Simulation summary

Compound; Space group; System; Theory; Remark; Ionization energy [eV]
orthorhombic perovskite LaVO3 (100); -; 5.5 Å film; HSE06; not the ground state; 3.89
AlBN2; R3m; (11-20) surface, 8.5 Å film; r²SCAN; -; 5.21